NbFePt$_4$ (C2/m) by r²SCAN => magnetic moment on the niobium atom -0.21 μB, magnetic moment on the iron atom 3.25 μB
KNaMoBr$_6$ (P-31c) by r2SCAN+U+rVV10 => magnetic moment on the molybdenum atom 1.64 μB
YMnCo$_4$ (F-43m) by r²SCAN => magnetic moment on the yttrium atom -0.26 μB, magnetic moment on the manganese atom 3.95 μB, magnetic moment on the cobalt atom 1.82 μB
Mg$_{14}$MnZn (P-6m2) by r²SCAN => magnetic moment on the manganese atom 4.28 μB
Co$_6$NiPt$_5$ (Immm) by r²SCAN => magnetic moment on the nickel atom 0.86 μB
KCuMnSe$_2$S (Cmcm) by r²SCAN => magnetic moment on the copper atom -0.15 μB, magnetic moment on the manganese atom 3.69 μB, magnetic moment on the selenium atom -0.13 μB, magnetic moment on the sulfur atom -0.13 μB
CaV(CO$_3$)$_2$ (R-3) by r2SCAN+U => magnetic moment on the vanadium atom 2.29 μB
Rb2Np3RuO12 (R-3m) by r²SCAN => magnetic moment on the ruthenium atom 1.10 μB
La$_2$NSe (R3m) by r²SCAN => magnetic moment on the nitrogen atom -0.03 μB
CsAgNpSe3 (Cmcm) by r2SCAN+rVV10 => magnetic moment on the silver atom -0.03 μB, magnetic moment on the neptunium atom 3.10 μB
FeCo$_{10}$B$_3$ (Fm-3m) by r²SCAN => magnetic moment on the iron atom 3.12 μB, magnetic moment on the boron atom -0.12 μB
NiIr$_3$ (C2/m) by r²SCAN => magnetic moment on the nickel atom 0.69 μB
Na$_3$Ce$_2$CrS$_6$ (C2/m) by r²SCAN => magnetic moment on the cerium atom 0.99 μB, magnetic moment on the chromium atom 2.90 μB
ScZr$_3$In$_4$ (P4/mmm) by r²SCAN => magnetic moment on the scandium atom 0.43 μB
Ni$_2$Pt (Immm) by r²SCAN => magnetic moment on the nickel atom 0.90 μB, magnetic moment on the platinum atom 0.38 μB
LiNpClF$_4$ (C2/m) by r2SCAN+U => magnetic moment on the neptunium atom 2.54 μB
LaCu3Rh4O12 (Im-3) by r2SCAN+U => magnetic moment on the copper atom 0.64 μB, magnetic moment on the rhodium atom 0.41 μB, magnetic moment on the oxygen atom 0.17 μB
Fe$_3$B$_2$ (Immm) by r²SCAN => magnetic moment on the boron atom -0.08 μB
V6Cr5Ru (Immm) by r²SCAN => magnetic moment on the ruthenium atom 0.41 μB
SrNi$_2$F$_6$ (P-31m) by r2SCAN+U => magnetic moment on the nickel atom 1.75 μB, magnetic moment on the fluorine atom 0.06 μB
Tl2SrNpBr8 (P2/m) by r2SCAN+rVV10 => magnetic moment on the neptunium atom 2.97 μB
NiVSe$_2$ (P2$_1$/m) by r²SCAN => magnetic moment on the nickel atom -0.80 μB, magnetic moment on the vanadium atom 1.86 μB
NaV(SO$_4$)$_2$ (R-3) by r2SCAN+U => magnetic moment on the vanadium atom 1.58 μB
RbTl2UCl6 (R3) by r2SCAN+U => magnetic moment on the uranium atom 2.72 μB